Calculated properties

At the r2SCAN+rVV10 level, Zn5OS4 (space group I-4) shows a shear elastic modulus of 37 GPa and a modulus of elasticity of 97 GPa.

According to r2SCAN+rVV10, MgTeS₃ (space group R3c, No. 161) has a shear elastic modulus of 28 GPa and a modulus of elasticity of 71 GPa.